First-principles data

LaHf2Ni (space group P4/mmm)
functional: HISS+SOC
remark: doubtful
Fermi-surface average of vF: 3.408 10⁵ m/s

CeAu2In (space group Fm-3m)
functional: PBEsol
Fermi-surface average of vF: 2.056 10⁵ m/s
spin polarisation in the vicinity of the Fermi level: 50.60 %
highest spin magnetic moment among all atomic sites: 0.392 μB